DFT results

DFT (PBEsol) run on RuNiGe2 (ruthenium nickel germanide) (P4/mmm) finished: DOS within ~0.2 eV of EF = 0.507 states/eV per atom, mean magnitude of the group velocity on the Fermi surface = 4.210 10⁵ m/s, isotropic shear modulus μ (Hill approximation) = 46.64 GPa, VRH Young's modulus = 129.5 GPa, elastic tensor component C11 = 282.6 GPa, elastic tensor component C12 = 142.6 GPa
AM05 run on B3N2P (I-4m2) finished: electron band mass = 0.41 mₑ